1. bare Mo(110), MoCl5 adsorbed on a full inhibitor layer of trichloro(propyl)silane (bound by Si(nPr)Cl3 → SiC3H7* + 3 Cl*; 2.0 per nm²), less one molecule per cell,, 1.54 nm² cell: transition-state theory on rev-vdW-DF2//r²SCAN+rVV10 (remark: not checked against measurements; its electronic state is in doubt; the inhibitors move aside, over an unknown barrier; the reference layer relaxed to a lower form; with estimated vibrations) Arrhenius activation energy of molecular desorption (400 °C) 4.86 eV, log10 of the rate constant of molecular desorption in s⁻¹ (250 °C) -28.8, log10 of the rate constant of molecular desorption in s⁻¹ (400 °C) -18.3, log10 of the rate constant of molecular desorption in s⁻¹ (550 °C) -11.7
2. amorphous InGaZnO_x (In/Ga/Zn molar ratio 2/1/2), Ga atom (with a share of the trapped electrons; neighbours O at 1.87, 1.92 and 2.12 Å; nearest metal In at 2.72 Å; 1.56 Å from the defect) at an O vacancy holding one H (charge -1; as H on metal; the missing O was bonded to 3 In and 1 Ga; nearest metals Ga at 1.6 Å, In at 2.2 Å, In at 2.4 Å, In at 2.5 Å and Ga at 3.4 Å): LAK ΔSCF on r²SCAN geometries (remark: not checked against measurements; a learned potential made the glass; it may ionize in a larger cell; metals trap two of the electrons, and in HSE06 such forms are almost never as stable as charge +1; includes a lasting rearrangement of the glass; without the cell's charged background, about 0.2 eV higher per unit of positive charge) core-level Ga 2p binding-energy shift (relative to its element's mean in the defect-free film) -0.39 eV
3. diamond cubic elemental silicon in Fd$\bar{3}$m, germanium interstitial, total magnetization (μB): 1 for q = +1, 0 for q = 0, metastable minimum for q = +1: r2SCAN (remark: one charge is never the lowest (negative U); this method missed its lab check) transition level above valence band (+1/0) 0.13 eV, transition level below conduction band (+1/0) 0.65 eV
4. Ag(100) slab, initially bare, with Br surface coverage of 18.1 atoms per square nanometre, 1.33 nm² supercell: r²SCAN+rVV10 (remark: a rebuilt layer, which a real surface needn't reach) mean Bader charge (added Br bonded to 5 Ag, with at least one of those over 0.6 Å above it) -0.42 e, mean Br-Ag bond length (added Br bonded to 5 Ag, with at least one of those over 0.6 Å above it) 2.882 Å
5. amorphous Ga-Zn oxide (Ga:Zn = 1:2), O atom (bonded to 3 Ga; 3.01 Å from the defect) at interstitial H (charge +1; as a hydroxyl; nearest metals Zn at 2.5 Å, Zn at 2.5 Å, Zn at 2.5 Å, Zn at 2.9 Å and Ga at 2.9 Å): r2SCAN (remark: such values missed their lab check; a learned potential made the glass) quadrupole coupling C_Q of ¹⁷O 4.62 MHz, field-gradient asymmetry η 0.53
6. 4H-carborundum, nitrogen-for-carbon substitution complexed with a fluorine-for-carbon substitution, 4H stacking, Q = 0 e, at C positions with 4-fold (1.89 Å) and 4-fold (1.88–1.90 Å) Si coordination: r2SCAN (remark: such values missed their lab check; the frozen core may make Si's shifts 10 to 20% too large) initial-state Si 2p binding-energy shift from the perfect crystal (one atom 1.7 Å from the defect's centre) 0.36 eV, initial-state Si 2p binding-energy shift from the perfect crystal (one atom 2.1 Å from the defect's centre) 0.36 eV, initial-state Si 2p binding-energy shift from the perfect crystal (one atom 2.3 Å from the defect's centre) 0.54 eV, initial-state Si 2p binding-energy shift from the perfect crystal (one atom 2.6 Å from the defect's centre) -0.10 eV, initial-state Si 2p binding-energy shift from the perfect crystal (one atom 2.9 Å from the defect's centre) 0.23 eV, initial-state Si 2p binding-energy shift from the perfect crystal (mean over 2 atoms 3.1 Å from the defect's centre) 0.11 eV
7. sapphire (aluminium oxide), aluminum vacancy defect complexed with a nitrogen-for-oxygen substitution, charge -3, spin 1/2, about C1 symmetry, nucleus: O with 3 Al at 1.76 to 1.85 Å, 2.7 Å from the atom with the most spin: DD-PBE0 on HSE06 geometries isotropic ¹⁷O hyperfine coupling a -8.35 MHz, axial ¹⁷O hyperfine coupling b (A∥ = a + 2b) -2.65 MHz, quadrupole coupling eQVzz/h of ¹⁷O 3.44 MHz, net spin on the atom (in its Voronoi cell) 0.014 electrons
8. Ir(100) slab, initially bare, with H surface coverage of 20.4 atoms per square nanometre, removal of one surface atom as Ir(g), 1.18 nm² supercell: r²SCAN+rVV10 (remark: not checked against measurements; an upper bound) removal energy (at the easiest site found, with any ligands taken from the surface) 8.84 eV